We ran DFT-PBEsol on Ag₃Ni₃Sn₂ in P4mm, tetragonal (-3.6% biaxial strain parallel to (001)) and found that its mean density of states in a window of roughly ±0.2 eV centred on E_F is 0.579 states/eV per atom and its mean in-plane normal stress in the tension-positive convention is -3.571 GPa.
When HfMnPd₆ in P4/mmm, tetragonal is calculated with DFT-PBEsol, the lowest zone-center optical phonon frequency (negative if imaginary) is 106.0 cm^-1.
When CrCuV₂ in P4/mmm, tetragonal is calculated with PET-OMat-S (machine-learned potential), the ΔH_f is 0.11 eV/atom.
When CCdN₂ in P2₁/c, monoclinic (lattice parameters set to HgCN₂ values) is calculated with rev-vdW-DF2 (remark: doubtful), the electron effective mass is 0.82 m_0.
We ran DFT-PBEsol on CrO₈Rb₃ in I4̄2m, tetragonal and found that its electron effective mass is 3.39 m_0.
We ran DFT-r2SCAN on Sc3HfZn4 in P4/mmm and found that its calculated electronic band gap is 0.00 eV.
We ran PET-OMat-S (machine-learned potential) on AgNi₄Pt₅ in P4/mmm, tetragonal and found that its shear modulus (VRH average) is 69.07 GPa, its polycrystalline Young's modulus (Hill) is 185.3 GPa, its C11 is 317.7 GPa, its C12 is 127.9 GPa, its C13 is 158.7 GPa and its C33 is 233.0 GPa.
We ran DFT-r2SCAN on BeMg₃S₄ in I4̄2m, tetragonal and found that its ρ is 2.149 g/cm3, its mean nearest-neighbour distance is 2.259 Å, its lattice constant a is 5.477 Å, its cell length c is 10.83 Å and its mean Mg-site bond distance (CN = 4) is 2.442 Å.
When AuEu in Cmcm, orthorhombic (-0.8% biaxial strain parallel to (001)) is calculated with DFT-r2SCAN, the atomic volume is 26.8 Å3/atom.
When CaH₄Ti in R3̄m, rhombohedral (lattice parameters set to SrTiH₄ values) is calculated with HISS, the calculated electronic band gap is 0.00 eV.
When Nb3Cr in P63/mmc is calculated with DFT-r2SCAN, the mean density of states in a window of roughly ±0.4 eV centred on E_F is 0.799 states/eV per atom and the energy relative to the C2/m phase is 62.06 meV atom⁻¹.
We ran OFR2 on CuO₃Y in R3̄c, rhombohedral (remark: doubtful: it includes the strain energy of another functional's geometry) and found that its ΔH_f is -2.13 eV/atom.